Compound	Space group	Case	Functional	Calculated band gap [eV]
Mg3Y3PtSi2	P-62m	(10-10) surface, 6.2 Å film	PBEsol	0.00
AgPbSeF	#129	-	PBEsol	1.17
(10-10) Zr6RuIn surface	#148	7.0 Å film	HSE06	0.00
(11-20) WRuNiSi3 surface	#160	5.8 Å film	LDA	0.00